With transition-state theory on r2SCAN+rVV10, we obtain for the reaction O-H* + Ru(EtCp)2 → O-Ru(EtCp)* + EtCpH (Ru(EtCp)2 = bis(ethylcyclopentadienyl)ruthenium) at a full inhibitor layer of (dimethylamino)dimethyl(3,3,3-trifluoropropyl)silane (bound by SiMe2(C2H4CF3)(NMe2) + H* → SiC5H10F3* + C2H7N; 0.7 per nm²) on methylated amorphous SiO2 (a model of SiOCH), with 2.8 Si-CH3 and 1.4 OH per nm² (1.45 nm² cell, gas at 10 Pa) (remark: not checked against measurements; includes a rearrangement of the surface; one patch of a glass that a learned potential made; the slab may have a lower form; with estimated vibrations) an E$_a$ for desorption of the gaseous product (Arrhenius, 250 °C) of 1.37 eV, a log10 of the pre-exponential of the product desorption step in s⁻¹ at 250 °C of 19.2 and a decadic logarithm of the rate constant for release of the gaseous product from the surface in s⁻¹ at 250 °C of 6.1.
With transition-state theory on HSE06-D3(BJ)//r2SCAN+rVV10, we obtain for the reaction O-H* + HfCl4 → O-HfCl3* + HCl on OH- and NH-terminated β-Si$_3$N$_4$(0001) (6.0 OH/nm², 6.0 NH/nm²) (lateral cell area 1.50 nm², under 10 Pa of gas) (remark: not checked against measurements; the slab has a lower form) an E$_a$ for desorption of the gaseous product (Arrhenius, 250 °C) of 0.32 eV and a decadic logarithm of the rate constant for release of the gaseous product from the surface in s⁻¹ at 250 °C of 11.6.